Calculated properties

At the HSE06 level, MgBe₃Ge₄S₈Cl₈ [No. 9] shows a theoretical smallest direct band-gap energy Eg,dir of 3.75 eV. According to r²SCANh, LaAgTi₂O₆ [No. 65] has a theoretical smallest direct band-gap energy Eg,dir of 3.14 eV, a theoretical E_gap with SO coupling of 3.12 eV, a crystallographic density Dx of 6.29 g/cm3 and a decomposition energy (negative if stable) of 1 meV atom⁻¹. According to r2SCAN, LiSiAsTe [No. 29] has a theoretical smallest direct band-gap energy Eg,dir of 1.93 eV. According to HSE06, TmCuO₂ [No. 166] (remark: 4f levels left out) has a theoretical smallest direct band-gap energy Eg,dir of 4.06 eV and a theoretical E_gap with SO coupling of 3.94 eV. According to HSE06, CsLi₂Tl₂ScF₈ [No. 164] has a theoretical smallest direct band-gap energy Eg,dir of 6.22 eV. According to r²SCAN+U, Bi₂CrRhO₆ [No. 146] has a theoretical smallest direct band-gap energy Eg,dir of 1.55 eV. At the HSE06 level, KNbSe₂ [No. 194] shows a theoretical smallest direct band-gap energy Eg,dir of 1.32 eV. According to HSE06, AgAuAs₂Te₂ [No. 5] has a theoretical smallest direct band-gap energy Eg,dir of 0.93 eV. According to HSE06, rhombohedral LaCoO₃ has a theoretical smallest direct band-gap energy Eg,dir of 2.68 eV, a crystallographic density Dx of 7.50 g/cm3 and a decomposition energy (negative if stable) of 23 meV atom⁻¹. In experiments on it, the band gap is 0.3 eV and the density is 7280 kg/m³ (298 K, from lattice constants). At the r2SCAN level, PtSi₂P₂ [No. 15] shows a theoretical smallest direct band-gap energy Eg,dir of 0.09 eV. According to HSE06, LiBa4Ge2ON5 [P1] has a theoretical smallest direct band-gap energy Eg,dir of 3.07 eV. At the HSE06 level, Mg₂InSbTe₂ [No. 186] shows a theoretical smallest direct band-gap energy Eg,dir of 1.42 eV. According to HSE06, BeCr₂S₄ [No. 227] has a theoretical smallest direct band-gap energy Eg,dir of 2.31 eV. According to HSE06, NiPtO₃ [No. 161] has a theoretical smallest direct band-gap energy Eg,dir of 2.64 eV. According to HSE06, Na₂TaNbO₄ [No. 6] has a theoretical smallest direct band-gap energy Eg,dir of 0.88 eV. At the HSE06 level, Sr₂LaNbN₄ [No. 114] shows a theoretical smallest direct band-gap energy Eg,dir of 2.75 eV and a theoretical E_gap with SO coupling of 2.75 eV.